DFT results

## Rh6Sn3B2Bi2 (space group No. 189)
r2SCAN results
unscreened Drude plasma energy: 2.89 eV
smallest eigenvalue of the unscreened plasma frequency tensor: 2.41 eV
energy of the lowest plasmon mode: 15.59 eV
negative of the ratio of the real to the imaginary part of the permittivity at 633 nm: 0.03
solar absorptance α_s (opaque): 43 %
daylight transmittance of a 10 nm film: 29 %

## SrY2Se3 (space group No. 164)
r²SCAN+rVV10 results
unscreened Drude plasma energy: 3.22 eV
smallest eigenvalue of the unscreened plasma frequency tensor: 1.80 eV
energy of the lowest plasmon mode: 2.28 eV
width Δ(ħω) of the transparency band above the plasmon: 0.00 eV
negative of the ratio of the real to the imaginary part of the permittivity at 633 nm: 1.3
solar absorptance α_s (opaque): 45 %

## Y3Zr3IrTe2 (space group P-62m)
r2SCAN results
unscreened Drude plasma energy: 2.79 eV
smallest eigenvalue of the unscreened plasma frequency tensor: 1.64 eV
energy of the lowest plasmon mode: 15.94 eV
negative of the ratio of the real to the imaginary part of the permittivity at 633 nm: 0.07
solar absorptance α_s (opaque): 47 %
daylight transmittance of a 10 nm film: 34 %

## Ir2CuSn (space group Fm-3m)
r2SCAN results
unscreened Drude plasma energy: 5.72 eV
energy of the lowest plasmon mode: 20.79 eV
negative of the ratio of the real to the imaginary part of the permittivity at 633 nm: 0.05
solar absorptance α_s (opaque): 44 %
daylight transmittance of a 10 nm film: 28 %
mean imaginary dielectric constant ε₂ due to interband transitions at wavelengths of 800 to 2500 nm: 19

## Sc3Zr3MnTe2 (space group P-62m)
r2SCAN results
unscreened Drude plasma energy: 2.28 eV
smallest eigenvalue of the unscreened plasma frequency tensor: 1.60 eV
energy of the lowest plasmon mode: 16.40 eV
solar absorptance α_s (opaque): 48 %
daylight transmittance of a 10 nm film: 30 %
width of the hyperbolic frequency range: 0.00 eV

## BaIrGe2 (space group Cmcm)
r2SCAN results
unscreened Drude plasma energy: 3.98 eV
smallest eigenvalue of the unscreened plasma frequency tensor: 2.49 eV
energy of the lowest plasmon mode: 12.59 eV
solar absorptance α_s (opaque): 50 %
daylight transmittance of a 10 nm film: 39 %
width of the hyperbolic frequency range: 0.00 eV

## NdFe4Al8 (space group No. 139)
r2SCAN results
unscreened Drude plasma energy: 3.84 eV
smallest eigenvalue of the unscreened plasma frequency tensor: 3.11 eV
energy of the lowest plasmon mode: 16.83 eV
solar absorptance α_s (opaque): 44 %
daylight transmittance of a 10 nm film: 27 %
width of the hyperbolic frequency range: 0.00 eV

## Sr2CuS3 (space group No. 71)
r2SCAN results
unscreened Drude plasma energy: 2.44 eV
smallest eigenvalue of the unscreened plasma frequency tensor: 0.32 eV
energy of the lowest plasmon mode: 1.73 eV
onset of interband transitions: 0.99 eV
width Δ(ħω) of the transparency band above the plasmon: 0.61 eV
solar absorptance α_s (opaque): 73 %

## La3Ru2Pd2Ge4 (space group No. 71)
r2SCAN results
unscreened Drude plasma energy: 2.63 eV
smallest eigenvalue of the unscreened plasma frequency tensor: 2.44 eV
energy of the lowest plasmon mode: 12.98 eV
solar absorptance α_s (opaque): 49 %
daylight transmittance of a 10 nm film: 32 %
width of the hyperbolic frequency range: 0.00 eV

## Pd2PtAu (space group No. 166)
r2SCAN results
unscreened Drude plasma energy: 6.08 eV
smallest eigenvalue of the unscreened plasma frequency tensor: 5.17 eV
negative of the ratio of the real to the imaginary part of the permittivity at 633 nm: 0.74
solar absorptance α_s (opaque): 27 %
daylight transmittance of a 10 nm film: 21 %
width of the hyperbolic frequency range: 0.00 eV

## Sc2Pt2Al3Si (space group No. 8)
r2SCAN results
unscreened Drude plasma energy: 3.51 eV
smallest eigenvalue of the unscreened plasma frequency tensor: 2.37 eV
energy of the lowest plasmon mode: 16.95 eV
solar absorptance α_s (opaque): 46 %
daylight transmittance of a 10 nm film: 24 %
width of the hyperbolic frequency range: 0.00 eV

## YRuAsO (space group No. 129)
r2SCAN results
unscreened Drude plasma energy: 2.80 eV
smallest eigenvalue of the unscreened plasma frequency tensor: 0.40 eV
energy of the lowest plasmon mode: 16.66 eV
solar absorptance α_s (opaque): 60 %
daylight transmittance of a 10 nm film: 25 %
width of the hyperbolic frequency range: 0.34 eV

## Pt2AgZn6 (space group No. 12)
r2SCAN results
unscreened Drude plasma energy: 6.79 eV
smallest eigenvalue of the unscreened plasma frequency tensor: 6.26 eV
energy of the lowest plasmon mode: 12.39 eV
negative of the ratio of the real to the imaginary part of the permittivity at 633 nm: 0.75
solar absorptance α_s (opaque): 28 %
daylight transmittance of a 10 nm film: 28 %

## Mg2PtIn (space group No. 194)
r2SCAN results
unscreened Drude plasma energy: 5.59 eV
smallest eigenvalue of the unscreened plasma frequency tensor: 4.09 eV
energy of the lowest plasmon mode: 13.34 eV
solar absorptance α_s (opaque): 39 %
daylight transmittance of a 10 nm film: 25 %
width of the hyperbolic frequency range: 0.13 eV

## MnPtGa (space group No. 189)
r2SCAN results
unscreened Drude plasma energy: 4.18 eV
smallest eigenvalue of the unscreened plasma frequency tensor: 4.07 eV
energy of the lowest plasmon mode: 14.34 eV
solar absorptance α_s (opaque): 43 %
daylight transmittance of a 10 nm film: 25 %
width of the hyperbolic frequency range: 0.00 eV

## Sc2ZnGa3 (space group No. 69)
r2SCAN results
unscreened Drude plasma energy: 4.41 eV
smallest eigenvalue of the unscreened plasma frequency tensor: 4.27 eV
energy of the lowest plasmon mode: 14.54 eV
solar absorptance α_s (opaque): 46 %
daylight transmittance of a 10 nm film: 23 %
width of the hyperbolic frequency range: 0.00 eV

## Nb2Fe3Al (space group No. 194)
r2SCAN results
unscreened Drude plasma energy: 2.30 eV
smallest eigenvalue of the unscreened plasma frequency tensor: 2.15 eV
energy of the lowest plasmon mode: 7.72 eV
negative of the ratio of the real to the imaginary part of the permittivity at 633 nm: 0.07
solar absorptance α_s (opaque): 38 %
daylight transmittance of a 10 nm film: 18 %

## Mg2Ga2Al (space group P4/mbm)
r2SCAN results
unscreened Drude plasma energy: 7.47 eV
smallest eigenvalue of the unscreened plasma frequency tensor: 7.23 eV
energy of the lowest plasmon mode: 13.55 eV
negative of the ratio of the real to the imaginary part of the permittivity at 633 nm: 0.33
solar absorptance α_s (opaque): 24 %
daylight transmittance of a 10 nm film: 11 %

## MgAu2Zn5 (space group No. 71)
r2SCAN results
unscreened Drude plasma energy: 7.49 eV
smallest eigenvalue of the unscreened plasma frequency tensor: 7.21 eV
energy of the lowest plasmon mode: 10.13 eV
negative of the ratio of the real to the imaginary part of the permittivity at 633 nm: 1.0
solar absorptance α_s (opaque): 21 %
daylight transmittance of a 10 nm film: 20 %

## Ni5Zn6 (space group No. 71)
r2SCAN results
unscreened Drude plasma energy: 4.94 eV
smallest eigenvalue of the unscreened plasma frequency tensor: 4.41 eV
energy of the lowest plasmon mode: 13.93 eV
negative of the ratio of the real to the imaginary part of the permittivity at 633 nm: 0.67
solar absorptance α_s (opaque): 36 %
daylight transmittance of a 10 nm film: 37 %

## B2 ZrPd (space group No. 221)
r2SCAN results
unscreened Drude plasma energy: 6.64 eV
energy of the lowest plasmon mode: 2.56 eV
width Δ(ħω) of the transparency band above the plasmon: 0.00 eV
negative of the ratio of the real to the imaginary part of the permittivity at 633 nm: 1.5
solar absorptance α_s (opaque): 34 %
daylight transmittance of a 10 nm film: 56 %

## Ca4Pt2AgAu (space group No. 166)
r2SCAN results
unscreened Drude plasma energy: 5.30 eV
energy of the lowest plasmon mode: 5.67 eV
negative of the ratio of the real to the imaginary part of the permittivity at 633 nm: 0.50
solar absorptance α_s (opaque): 37 %
daylight transmittance of a 10 nm film: 38 %
width of the hyperbolic frequency range: 0.00 eV

## Zr6MoIn (space group R-3)
r2SCAN results
unscreened Drude plasma energy: 2.60 eV
smallest eigenvalue of the unscreened plasma frequency tensor: 2.41 eV
energy of the lowest plasmon mode: 16.07 eV
negative of the ratio of the real to the imaginary part of the permittivity at 633 nm: 0.13
solar absorptance α_s (opaque): 38 %
daylight transmittance of a 10 nm film: 19 %

## Sc6PtGa5 (space group Cmmm)
r2SCAN results
unscreened Drude plasma energy: 2.79 eV
smallest eigenvalue of the unscreened plasma frequency tensor: 2.39 eV
energy of the lowest plasmon mode: 14.04 eV
negative of the ratio of the real to the imaginary part of the permittivity at 633 nm: 0.00
solar absorptance α_s (opaque): 43 %
daylight transmittance of a 10 nm film: 23 %